Simulation summary

1. Cu3Se2O6Cl2 bilayer: r2SCAN+rVV10 (remark: this method failed a lab check: normal stiffness) normal stiffness 50.8 GPa/nm
2. Mg2Tl2Se5 bilayer: r2SCAN+rVV10 normal stiffness 40.3 GPa/nm, shear stiffness 8.8 GPa/nm, gap between the layers' outermost nuclei 3.009 Å
3. Mn(OH)2 bilayer: r2SCAN+rVV10 (remark: this method failed a lab check: normal stiffness) normal stiffness 156.2 GPa/nm
4. BiOCl bilayer: r2SCAN+rVV10 (remark: this method failed a lab check: normal stiffness) normal stiffness 73.2 GPa/nm
5. LaI3 bilayer: r2SCAN+rVV10 (remark: this method failed a lab check: normal stiffness) normal stiffness 34.9 GPa/nm
6. NbOsS4 bilayer: r2SCAN+rVV10 normal stiffness 74.1 GPa/nm, shear stiffness 21.2 GPa/nm, gap between the layers' outermost nuclei 2.546 Å
7. CoCl2O8 bilayer: r2SCAN+rVV10 (remark: this method failed a lab check: normal stiffness) normal stiffness 45.1 GPa/nm
8. HfNBr bilayer: r2SCAN+rVV10 (remark: this method failed a lab check: normal stiffness) normal stiffness 52.1 GPa/nm
9. Pb2Bi2Se5 bilayer: r2SCAN+rVV10 normal stiffness 32.0 GPa/nm, shear stiffness 17.2 GPa/nm, gap between the layers' outermost nuclei 2.751 Å
10. CrPS4 bilayer: r2SCAN+rVV10 normal stiffness 48.9 GPa/nm, shear stiffness 17.6 GPa/nm, gap between the layers' outermost nuclei 2.495 Å
11. CrAsS4 bilayer: r2SCAN+rVV10 normal stiffness 51.0 GPa/nm, shear stiffness 16.9 GPa/nm, gap between the layers' outermost nuclei 2.516 Å
12. bilayer CoCl2: r2SCAN+rVV10 (remark: this method failed a lab check: normal stiffness) normal stiffness 49.7 GPa/nm
13. CuSe2Br bilayer: r2SCAN+rVV10 (remark: this method failed a lab check: normal stiffness) normal stiffness 48.8 GPa/nm
14. bilayer TiNbSe4: r2SCAN+rVV10 normal stiffness 68.3 GPa/nm, shear stiffness 23.7 GPa/nm, gap between the layers' outermost nuclei 3.004 Å
15. SrCl2(H2O)2 bilayer: r2SCAN+rVV10 (remark: this method failed a lab check: normal stiffness) normal stiffness 94.8 GPa/nm